DFT results

| Formula | Space group | Case | Functional | Remark | Surface energy [J/m²] |
|---|---|---|---|---|---|
| tetragonal TaVRu2 intermetallic | P4/mmm | (110) surface, 8.3 Å thin film | GGA-PBE | doubtful: it includes the strain energy of another functional's geometry | 2.59 |